Computed values

According to HSE06 (partly with r²SCAN force constants) + T-matrix and Boltzmann transport, substitutional iron on the gallium site (FeGa) in rhombohedral indium gallium zinc oxide (ZnInGaO4) in R3m (host modeled as ordered, neutral charge state, 2S = 5, 1E20 defects/cc, temperature 300 K, relaxation-time approx.) (remark: the same calculation in r2SCAN missed its lab check; leaves out scattering by the defect's spin or reorientation; the real, disordered material conducts heat much less well) has a MFP at the 50% point of the phonon thermal conductivity accumulation function of 150 nm.